Within DFT-r2SCAN, Cu4In in C2/c is found to have a lattice constant a of 6.662 Å, a lattice constant b of 12.50 Å and a lattice constant c of 4.077 Å.

A neutral Mg_Zr center in Mg2ZrO4 in Fd-3m, #227 (28-atom supercell, elemental reference states) was studied in DFT-r2SCAN, where its formation energy equals 7.92 eV.

A neutral V_Ir center in Y2IrNiAl in Imm2, #44 (30-atom supercell, elemental reference states) was studied in MACE-MPA-0 (machine-learned potential), where its formation energy equals 2.67 eV.

Within DFT-PBEsol, Ca6VS8 in Fm-3m, #225 is found to have a magnetic moment of 0.07 μB per atom.

A nanosheet of CdBr2 (cadmium bromide) in R-3m, #166 (3L) was studied in HSE06+D3, where its computed band gap equals 4.23 eV.

Within DFT-HSE06, a (110) slab of V5Mo4 in I4/mmm, #139 (t_film = 12.9 Å) is found to have a work function of 4.79 eV.

Within DFT-r2SCAN, a Pt_V center in tetragonal zircon bismuth vanadate in I4_1/amd, #141 (1-in-6 replacement) is found to have a lattice constant a of 7.284 Å, a lattice constant c of 6.547 Å, a mean distance from the doped site to its 4 nearest neighbours of 1.877 Å and a change in volume per atom of 1.093 %.

Within DFT-HSE06, a neutral Ga vacancy in Ga2Te3 in Cm (35-atom cell, Te-rich) (remark: doubtful: it includes the strain energy of another functional's geometry) is found to have a formation energy of 0.94 eV.